Calculated properties

Pca2_1 Hf0.5Zr0.5O2:(Al,Ti) with 6.25% Al and 3.12% Ti on the cation sublattice and 1.56% charge-compensating V_O on the O sublattice (no applied stress, one SQS realization with cell contents Zr15Hf14Al2TiO63) was studied in HSE06 (remark: not checked against measurements), where its calculated band gap (counting any defect levels) equals 5.07 eV.